| Compound | Symmetry | System | measured | Functional | Remark | Result |
|---|---|---|---|---|---|---|
| CsFe2SiAs | I4mm | (100) surface, 7.3 Å film | - | DFT-PBEsol | - | mean distance to the nearest neighbour 2.545 Å; distance between the film's outermost nuclei 5.800 Å; shortest distance between two atoms 2.261 Å |
| tetragonal TiNbCN | I$\bar{4}$m2 | - | - | MS2 | - | density of states within about 0.4 eV of the Fermi level 0.326 states/eV per atom |
| (10$\bar{1}$0)-oriented trigonal Al$_{5}$GaN$_{6}$ surface | P31m | 14.1 Å thick film | - | HSE06@PBE | - | electron affinity 2.53 eV |
| skippenite (Bi2Se2Te) | R-3m | sheet, 1 layer | - | HSE06@PBE | - | electron affinity 4.50 eV |
| BiSbSe2Te | - | neutral Te vacancy (next to 4 Bi and 2 Sb) in a sheet, 20-atom cell | - | vdW-DF-cx | - | calculated gap between filled and empty levels 0.000 eV |
| (100)-oriented orthorhombic Li$_{2}$Mg surface | Cmcm | 7.3 Å thick film | - | DFT-PBE | - | mean distance to the nearest neighbour 2.820 Å; distance between the film's outermost nuclei 4.967 Å; shortest distance between two atoms 2.727 Å |
| orthorhombic FeNiB$_{2}$ | Pmn2$_{1}$ | - | - | DFT-PBE | - | formation energy -0.32 eV per atom |
| Janus SnSSe | - | freestanding sheet, 2 monolayers | - | HSE06@PBE | doubtful | ionization energy 6.30 eV |
| (110)-oriented orthorhombic MnCoB$_{4}$ surface | Pmm2 | 9.4 Å thick film | - | DFT-PBEsol | doubtful | density of states within about 0.2 eV of the Fermi level 0.391 states/eV per atom |
| tetragonal DyVO$_{4}$ (dysprosium vanadate) | I4$_{1}$/amd | - | ordered moment 9 μB (for Dy, 1.85 K) | DFT-PBEsol | - | density of states within about 0.4 eV of the Fermi level 0.977 states/eV per atom; spin polarisation near the Fermi level -100 %; largest spin moment on one atom 4.858 μB |
| tetragonal ordered Ta$_{0.5}$Nb$_{0.5}$Co$_{3}$ | P4/mmm | - | - | PET-OMat-S (machine-learned potential) | - | shear modulus (Hill average) 114.1 GPa; Young's modulus (Hill average) 290.4 GPa; elastic constant C11 307.4 GPa; elastic constant C12 164.8 GPa; elastic constant C13 165.0 GPa; elastic constant C33 307.5 GPa |
| monoclinic PdNiGeSi | P2$_{1}$/m | - | - | DFT-PBE | doubtful: it includes the strain energy of another functional's geometry | formation energy -0.37 eV per atom |
| La2GaAl2As | Imm2 | (010) surface, 6.5 Å film | - | MACE-MPA-0 (machine-learned potential) | - | surface energy 0.84 J/m² |
| monoclinic HfZr$_{2}$TiSi$_{8}$ | Cm | neutral antisite Ti on the Zr sublattice (TiZr), 24-atom cell, chemical potentials of the pure elements | - | PET-OMAD-S (machine-learned potential) | - | formation energy 0.50 eV |
| MnO$_{2}$ (manganese dioxide) | - | (100)-cut slab, ca. 9 Å thick, outermost oxygen exchanged for sulfur | - | DFT-PBEsol | - | work function 5.82 eV |
| tetragonal strontium carbide | - | - | - | WC | - | calculated widest gap near the Fermi level 1.622 eV; calculated gap between filled and empty levels 1.622 eV |